| compound | symmetry | system | functional | average DOS within approximately ±0.2 eV of the Fermi level [states/eV per atom] | average in-plane stress (σ_xx + σ_yy)/2 (tensile > 0) [GPa] |
|---|---|---|---|---|---|
| Ag7Cd | Cmmm | -1% biaxial strain in the (010) plane | LDA | 0.259 | -1.314 |